First-principles data

1. Hf3Co4Cu2Al3 in P-3m1: r²SCAN site magnetic moment (max.) 1.31 μ_B, magnetization 0.27 T, magnitude of the spin polarization at the Fermi level 48 %, energy of the lowest non-ferromagnetic order relative to the ferromagnetic state 6.7 meV per magnetic atom
2. Ba1 Mn2 O6 Y1 in Fm-3m: r²SCAN site magnetic moment (max.) 2.97 μ_B, magnetization 0.71 T, magnitude of the spin polarization at the Fermi level 100 %, energy of the lowest non-ferromagnetic order relative to the ferromagnetic state 19 meV per magnetic atom
3. CdNiF5 in C2/c: r2SCAN+U site magnetic moment (max.) 0.93 μ_B, magnetization 0.00 T, energy of the lowest non-ferromagnetic order relative to the ferromagnetic state -34 meV per magnetic atom
4. LiFeS2 in I-42d: r2SCAN+rVV10 site magnetic moment (max.) 3.42 μ_B, magnetization 0.00 T, energy of the lowest non-ferromagnetic order relative to the ferromagnetic state -501.7 meV per magnetic atom
5. Cr1 Li5 Mn3 P4 in Cm: r²SCAN site magnetic moment (max.) 3.78 μ_B, magnetization 0.00 T
6. Pb2TiTcO6 in C2/m: HSE site magnetic moment (max.) 1.67 μ_B, magnetization 0.00 T, energy of the lowest non-ferromagnetic order relative to the ferromagnetic state -64 meV per magnetic atom
7. Ba1 Fe2 Ge2 in I4/mmm: r2SCAN+rVV10 site magnetic moment (max.) 2.75 μ_B, magnetization 0.00 T, magnitude of the spin polarization at the Fermi level 0.0 %, energy of the lowest non-ferromagnetic order relative to the ferromagnetic state -92 meV per magnetic atom
8. FeCo7 in Fm-3m: r²SCAN site magnetic moment (max.) 2.93 μ_B, magnetization 2.06 T, magnitude of the spin polarization at the Fermi level 59 %, energy of the lowest non-ferromagnetic order relative to the ferromagnetic state 161 meV per magnetic atom